clean Ru(10-10), reaction Hf(NMe2)4 → C8H23HfN4* + H* (by C-H scission; Hf(NMe2)4 = tetrakis(dimethylamido)hafnium) at a full inhibitor layer of aniline (bound by aniline → C6H6N* + ½ H2; 3.3 per nm²), less one molecule per cell,, supercell area of 0.92 nm² by rev-vdW-DF2//r2SCAN+rVV10 (remark: not checked against measurements; its electronic state is in doubt; r2SCAN+rVV10's magnetism here may be an artefact) -> energy of the transition state with respect to the separated reactants -0.31 eV, shift of the transition-state energy by the inhibitor, inhibited less uninhibited surface, each at its best site 3.54 eV, energy change of reaction from isolated reactants to adsorbed products -1.00 eV
a-HfO2 (6.7 OH/nm²), reaction Hf(NMe2)4 → HfC8H24N4(H)* (in which the surface's O-H bond parts, with what it took from the surface in brackets; Hf(NMe2)4 = tetrakis(dimethylamido)hafnium) at a full inhibitor layer of butyltrihydroxysilane (bound by Si(nBu)(OH)3 + OH* → SiC4H11O3* + H2O; 4.2 per nm²), less one molecule per cell,, supercell area of 1.19 nm² by optB88-vdW//r2SCAN+rVV10 (remark: not checked against measurements; from a constrained structure, not a true saddle; one patch of a glass that a learned potential made; the reference layer relaxed to a lower form) -> energy of the transition state with respect to the separated reactants -0.95 eV, E_a from the adsorbed state 0.29 eV
clean W(110), reaction MoOF4 → MoF4* + O* at a full inhibitor layer of butanethiol (bound by BuSH → C4H9S* + ½ H2; 6.1 per nm²), less one molecule per cell,, supercell area of 1.48 nm² by rev-vdW-DF2//r2SCAN+rVV10 (remark: not checked against measurements; the reference layer relaxed to a lower form; the top may be a constrained point on the way into the layer) -> energy of the transition state with respect to the separated reactants -1.17 eV, shift of the transition-state energy by the inhibitor, inhibited less uninhibited surface, each at its best site 2.42 eV